Ga3N2As in R3
functional: r²SCAN
atomic volume: 15 Å³/atom